With PBEsol on r2SCAN geometries, we obtain for Ni on the Ta site in TaN [P6̄2m, No. 189] (the lowest of the inequivalent sites, rich limits set by the pure elements or spontaneous vacancies, ignoring other compounds) (remark: not checked against measurements; may not be converged with the cell's size) a defect formation energy of dissolved Ni, Ta-rich chemical potentials, bulk Ni reference of 3.56 eV and a defect formation energy of dissolved Ni, N-rich chemical potentials, bulk Ni reference of 0.87 eV.